- Pt5S (C2/m, no. 12): DFT-PBEsol (remark: without LO-TO splitting) highest zone-center phonon 419 cm⁻¹